Calculated properties

r2SCAN run on CuLaSi3 (I4mm) finished: enthalpy of formation = -0.42 eV/atom
PBEsol run on Cu2FeI4 (I-42m) finished: enthalpy of formation = -0.26 eV/atom
PBEsol run on I6NaRbTe (P312) finished: enthalpy of formation = -0.85 eV/atom
SevenNet-l3i5 (machine-learned potential) run on Ta2CN (P-3m1) finished: enthalpy of formation = -0.54 eV/atom